First-principles data

Compound & System & Theory & Remark & Result \\
\hline
V_O defect in the vicinity of the interface between Al$_{2}$O$_{3}$ and the In-terminated (001) surface of InP & 5.8 Å into the amorphous Al2O3 from interface 2, the lower cation-terminated (001) face of InP against Al2O3, at a site bonded to 3 Al, Fermi level at the VBM of InP, against O2 molecules & DFT-HSE06 & one site in one model; not checked against measurements & formation energy (q = +1) 5.16 eV; formation energy (q = 0) 6.30 eV \\
gaseous Al(OiPr)3 & name: triisopropoxoaluminium & G0W0@ωB97X-D3(BJ)//ωB97X-D3(BJ) & - & BE of occupied level 1 (levels counted from the highest, degeneracies grouped) 10.2 eV \\
InGaZnO4 & recoiling O atom, layered, Ga/Zn-ordered structure, axes b < a < c, bonded to 2 Ga and 2 Zn, 182-atom cell at 0 K, kicked about 3° off the line of one of its bonds, towards that neighbour, 3° from pointing at a bonded neighbour, 82° from the c axis, on a line that passes 0.1 Å from the Ga atom 1.9 Å ahead & r2SCAN molecular dynamics & - & largest single-atom E$_{kin}$ excluding the struck atom, following a recoil of 11.9 eV 5.3 eV; largest single-atom E$_{kin}$ excluding the struck atom, following a recoil of 14.3 eV 6.5 eV; largest single-atom E$_{kin}$ excluding the struck atom, following a recoil of 17.2 eV 8.0 eV; largest single-atom E$_{kin}$ excluding the struck atom, following a recoil of 20.6 eV 9.8 eV; largest single-atom E$_{kin}$ excluding the struck atom, following a recoil of 24.8 eV 12.1 eV; largest single-atom E$_{kin}$ excluding the struck atom, following a recoil of 29.7 eV 14.8 eV \\
SiHI$_{2}$ adsorbed on Si-terminated CoSi$_{2}$(111) precovered with 3.4 (EtCp) per nm² & 1.49 nm² cell & rev-vdW-DF2 & the layer has a lower arrangement that the search missed & d$_{min}$(Si–Co), adsorbate Si to surface Co 2.23 Å; shortest adsorbate-surface Si-Si bond length 2.87 Å; d$_{max}$(I-Si) within the adsorbate 2.59 Å; d_Si–H of the adsorbed species 1.50 Å \\
amorphous Si3N4 with 4.3 NH2 and 4.3 NH per nm² & etch step (*N)2SiF2 + HF(g) + HF(g) → (*N)SiF3 + *NH + HF(g) (HF breaking the Si-N back bond, with a second HF as the proton's relay; once the site has reacted with 1 HF), at the Si that starts bonded to F at 1.59, F at 1.60, N at 1.71 and N at 1.73 Å, whose 1.71 Å bond breaks, 1.16 nm² cell & transition-state theory on HSE06-D3(BJ)//r2SCAN+rVV10 & r2SCAN+rVV10 missed its lab check on barriers; a higher saddle may lie on the way; a proton is already shared or passed in the adsorbed state; its edge-sharing tetrahedra may be unusually reactive; one patch of a glass that a learned potential made; one site of one small amorphous model; the surface is metastable, as it has a lower form & log10 of the rate constant in s⁻¹ for reaction from the adsorbed state at 25 °C -7.7; log10 of the rate constant in s⁻¹ for reaction from the adsorbed state at 250 °C 1.0; log10 of the rate constant in s⁻¹ for reaction from the adsorbed state at 600 °C 5.7 \\
amorphous Ga$_{2}$O$_{3}$ & O atom (bonded to 4 Ga; 2.57 Å from the defect) at interstitial H (charge +1; as a hydroxyl; nearest metals Ga at 2.4 Å, Ga at 2.4 Å, Ga at 2.6 Å, Ga at 2.7 Å and Ga at 3.4 Å) & LAK on r2SCAN geometries & such values missed their lab check; a learned potential made the glass & electric quadrupole coupling constant C_Q of the O-17 nucleus 2.77 MHz \\
uncovered monoclinic HfO$_{2}$($\bar{1}$11) & reaction Ta(NMe2)5 → Ta(NMe2)4* + NMe2* (dissociative adsorption), 1.31 nm² cell & HSE06-D3(BJ)//r2SCAN+rVV10 & not checked against measurements & E$_{ads}$ before reaction (negative = bound) -2.51 eV; energy change on going from the separated reactants to the product -2.46 eV; E$_{rxn}$ at the most stable site found (product vs. separated reactants) -3.86 eV \\
tetragonal GeO$_{2}$ & vanadium on the germanium site, charge 0, spin 1/2, about D2h symmetry, nucleus: Ge with 6 O at 1.88 to 1.91 Å, 3.43 Å from the atom with the most spin, mean of 4 alike & r2SCAN on HSE06 geometries & the isotropic part lacks core polarization & isotropic ⁷³Ge hyperfine constant -7.70 MHz; ⁷³Ge dipolar hyperfine constant T (A∥ = a$_{iso}$ + 2T) -0.27 MHz \\
hydroxylated α-cristobalite SiO$_{2}$(101) (single silanols, 4.9 OH/nm²) & reaction O-SiH2(NMe2)* + NH3 → O-SiH2(NH2)* + HNMe2 (co-reactant's ligand exchange; following O-H* + SiH2(NMe2)2 → O-SiH2(NMe2)* + HNMe2; the grafted Si is bonded to one O of the surface), 1.63 nm² cell & r2SCAN+rVV10 & - & ZPE correction to the activation energy relative to the adsorbed state 0.07 eV; ZPE contribution to the barrier height measured from the separated reactants 0.17 eV; zero-point energy correction to the adsorption energy before reaction 0.09 eV; ΔZPE (separated reactants → separated products) 0.04 eV \\
amorphous phase of In-Ga-Zn-O with 2:2:1 cation stoichiometry & O atom (of a hydroxyl; neighbours Zn at 2.08 Å (which has 4 O), Zn at 2.08 Å (5 O), In at 2.18 Å (5 O); H at 0.988 Å; 0.99 Å from the defect) at interstitial H (charge +1; as a hydroxyl; nearest metals Zn at 2.5 Å, Zn at 2.6 Å, Ga at 2.7 Å, In at 2.7 Å and In at 2.9 Å), 1 eV broadening, energy scale calibrated to ZnO's measured peak & r2SCAN with half a core hole & such values missed their lab check; a learned potential made the glass & X-ray absorption onset E$_{onset}$ at the O K edge (0.25 Mb criterion) 533.25 eV; O K-edge XAS intensity-weighted average energy (IWAE, 528–548 eV) 540.09 eV; oxygen K-edge absorption peak energy (1st of 3 peaks) 536.9 eV; hν at the 2nd of 3 O K-edge absorption maxima 539.4 eV; oxygen K-edge NEXAFS peak position (3rd peak out of 3) 541.5 eV \\
gaseous AlCl(OMe) & name: chloro(methoxo)aluminium & G0W0@ωB97X-D3(BJ)//ωB97X-D3(BJ) & not checked against measurements & BE of occupied level 1 (levels counted from the highest, degeneracies grouped) 8.9 eV; BE of occupied level 2 (levels counted from the highest, degeneracies grouped) 11.2 eV; BE of occupied level 3 (levels counted from the highest, degeneracies grouped) 11.4 eV; BE of occupied level 4 (levels counted from the highest, degeneracies grouped) 12.2 eV; BE of occupied level 5 (levels counted from the highest, degeneracies grouped) 13.8 eV; BE of occupied level 6 (levels counted from the highest, degeneracies grouped) 14.1 eV \\
cubic Y$_{2}$O$_{3}$ & F$_{\mathrm{O}}$–Ge$_{\mathrm{Y}}$ pair, charge 0, on the Y site with 6 O at 2.28 Å, atom: Y with 5 O at 2.23 to 2.32 Å and 1 F at 2.25 Å, 2.2 Å from the defect & HSE06 ΔSCF on r2SCAN geometries & such values missed their lab check, which had only other elements & Y 3d binding energy shift with respect to the corresponding site in the pristine bulk 0.25 eV; Y 3d binding energy minus its site-averaged value in the defect-free lattice 0.22 eV \\